First-principles data

| Formula | Case | Theory | Remark | Result |
|---|---|---|---|---|
| MoOCl(ads) → MoO(ads) + Cl(ads) on the Mo(110) surface | - | r²SCAN+rVV10//rev-vdW-DF2 | the same calculation in rev-vdW-DF2 missed its lab check | forward barrier Ea,fwd, referenced to the adsorbed reactant 0.39 eV |
| the reaction CH3NCH2* → CH2NCH2* + H* on Ni-terminated δ-Ni2Si(100) (axes b < a < c) | - | rev-vdW-DF2 | this method missed its lab check | forward barrier Ea,fwd, referenced to the adsorbed reactant 0.65 eV; transition-state energy referenced to the vapor-phase reactant -0.85 eV |
| the reaction CH3O* → CH3* + O* on Ni/Si-terminated NiSi(111) | - | optB88-vdW//rev-vdW-DF2 | the same calculation in rev-vdW-DF2 missed its lab check | forward barrier Ea,fwd, referenced to the adsorbed reactant 1.51 eV |
| CH3CCHCCH2(ads) → CH2CCHCCH2(ads) + H(ads) on Al-terminated RuAl(100) | - | optB88-vdW//rev-vdW-DF2 | the same calculation in rev-vdW-DF2 missed its lab check | forward barrier Ea,fwd, referenced to the adsorbed reactant 1.38 eV |
| reaction CH3(a) → CH2(a) + H(a) on RhSi(011) in the MnP structure with Si termination (axes b < a < c) | - | rev-vdW-DF2 | this method missed its lab check | forward barrier Ea,fwd, referenced to the adsorbed reactant 1.26 eV |
| the reaction MoF6* → MoF5* + F* on Si-terminated tetragonal MoSi2(112) precovered with 16.9 Si per nm² | 1.24 nm² cell | RPBE//rev-vdW-DF2 | the layer rearranges into a lower form than its reference; the layer has a lower arrangement that the search missed; the surface itself rearranges; counts from the reactant's rearranged layer; only an estimate, as no saddle converged; further bonds break past the saddle; the top lies below the separated reactants or products | forward barrier Ea,fwd, referenced to the adsorbed reactant -0.11 eV |
| dissociation of Al(Me-amd)(CH3)* into Al(Me-amd)* and CH3* on Al/Co-terminated CoAl(110) | Me-amd: N,N'-dimethylacetamidinate | rev-vdW-DF2 | this method missed its lab check | forward barrier Ea,fwd, referenced to the adsorbed reactant 0.17 eV |
| SiClCH3(ads) → SiCH3(ads) + Cl(ads) on the Ru(0001) surface | - | optB88-vdW//rev-vdW-DF2 | the same calculation in rev-vdW-DF2 missed its lab check | forward barrier Ea,fwd, referenced to the adsorbed reactant 0.05 eV |
| elementary step cyclo[CH(O)CHCH2CH2CHCH]* → cyclo[CH(O)CHCH2CHCHCH]* + H* on the Ir(211) surface | - | optB88-vdW//rev-vdW-DF2 | the same calculation in rev-vdW-DF2 missed its lab check | forward barrier Ea,fwd, referenced to the adsorbed reactant 0.36 eV |
| reaction Ta(N(CH3)2)2* → Ta(N(CH3)2)* + N(CH3)2* on Al-terminated Al3Ta(110) | - | optB88-vdW//rev-vdW-DF2 | the same calculation in rev-vdW-DF2 missed its lab check | forward barrier Ea,fwd, referenced to the adsorbed reactant 1.06 eV |
| surface reaction HCOOH_ads → HCOO_ads + H_ads on Rh(111) with 6.0 × 10¹⁴ cm⁻² of preadsorbed Cl | in-plane cell area 1.01 nm² | rev-vdW-DF2 | this method missed its lab check on clean surfaces' barriers | forward barrier Ea,fwd, referenced to the adsorbed reactant 0.54 eV; reverse barrier height, Eb,rev, from products at infinite separation on the surface 0.73 eV; difference in gas-referenced transition-state energy between the covered and clean surfaces (covered − clean) 0.19 eV |
| the reaction Mo(NH)* → Mo* + NH* on Mo/N-terminated β-Mo2N(001) | - | RPBE//rev-vdW-DF2 | the program warned about an electronic state; the saddle has no imaginary mode on a rigid slab; the barrier may be too low, as DFT didn't follow the whole path | forward barrier Ea,fwd, referenced to the adsorbed reactant 1.08 eV |
| Al(CH3)* dissociation into Al* and CH3* on Ni(111) | - | rev-vdW-DF2 | this method missed its lab check | forward barrier Ea,fwd, referenced to the adsorbed reactant 1.26 eV |
| CH3CH2CHC* → CH3CHCHC* + H* on the Sc/Si-terminated ScSi(010) surface (lattice constants c < a < b) | - | r²SCAN+rVV10//rev-vdW-DF2 | the same calculation in rev-vdW-DF2 missed its lab check; the program warned about an electronic state | forward barrier Ea,fwd, referenced to the adsorbed reactant 0.89 eV |
| acac detachment on Al/Ni-terminated NiAl(110) (Al(N(CH3)2)(acac) → Al(N(CH3)2) + acac, all species adsorbed) | acac: acetylacetonate | r²SCAN+rVV10//rev-vdW-DF2 | the same calculation in rev-vdW-DF2 missed its lab check | forward barrier Ea,fwd, referenced to the adsorbed reactant 2.04 eV |
| the reaction Sc(CH3CH(CH2)CH3)I2* → ScI2* + CH3CH(CH2)CH3* on Al/Sc-terminated Al3Sc(111) | - | r²SCAN+rVV10//rev-vdW-DF2 | the same calculation in rev-vdW-DF2 missed its lab check; the saddle is mainly another motion than the bond's breaking | forward barrier Ea,fwd, referenced to the adsorbed reactant 0.72 eV |
| TiSi2(131) surface step SiH2F2(ad) → SiH2F(ad) + F(ad) (Strukturbericht C54, Si/Ti-terminated, cell edges a < b < c) | - | RPBE//rev-vdW-DF2 | - | forward barrier Ea,fwd, referenced to the adsorbed reactant 0.21 eV; transition-state energy referenced to the vapor-phase reactant -0.35 eV |
| *SiHCl2 → *SiHCl + *Cl on the Co/Si-terminated CoSi2(110) facet | - | RPBE//rev-vdW-DF2 | - | forward barrier Ea,fwd, referenced to the adsorbed reactant 0.40 eV |
| fragmentation of adsorbed Al(C2H5)3F into Al(C2H5)2F and C2H5 adspecies on Al-terminated Al3Ti(110) | - | rev-vdW-DF2 | this method missed its lab check | forward barrier Ea,fwd, referenced to the adsorbed reactant 0.38 eV |
| surface reaction AlH2(N(CH3)3)(ads) → AlH2(ads) + N(CH3)3(ads) on Cu(111) | - | RPBE//rev-vdW-DF2 | - | forward barrier Ea,fwd, referenced to the adsorbed reactant 0.69 eV |
| reaction Hhfac* → hfac* + H* on Al-terminated θ-CuAl2(001) | Hhfac: hexafluoroacetylacetone (enol), hfac: hexafluoroacetylacetonate | optB88-vdW//rev-vdW-DF2 | the same calculation in rev-vdW-DF2 missed its lab check | forward barrier Ea,fwd, referenced to the adsorbed reactant 0.82 eV; transition-state energy referenced to the vapor-phase reactant -2.46 eV |
| the reaction SiBr3Cl* → SiBr2Cl* + Br* on Si-terminated TiSi(210) (axes b < c < a) | - | RPBE//rev-vdW-DF2 | the saddle is mainly another motion than the bond's breaking; the reactant is unbound in this method, so this means little | forward barrier Ea,fwd, referenced to the adsorbed reactant 0.27 eV |
| SiHI(ads) → SiH(ads) + I(ads) on Si-terminated TaSi2(10-12) | - | optB88-vdW//rev-vdW-DF2 | the same calculation in rev-vdW-DF2 missed its lab check | forward barrier Ea,fwd, referenced to the adsorbed reactant 0.39 eV |
| CNC(ads) → CN(ads) + C(ads) on Co(0001) | - | rev-vdW-DF2 | this method missed its lab check | forward barrier Ea,fwd, referenced to the adsorbed reactant 0.50 eV |
| the reaction Ni(Cp)* → Ni* + (Cp)* on Si-terminated NiSi2(111) | - | rev-vdW-DF2 | this method missed its lab check | forward barrier Ea,fwd, referenced to the adsorbed reactant 0.51 eV |
| the reaction CH3NH* → CH2NH* + H* on Al/Rh-terminated RhAl(110) | - | rev-vdW-DF2 | this method missed its lab check | forward barrier Ea,fwd, referenced to the adsorbed reactant 0.77 eV |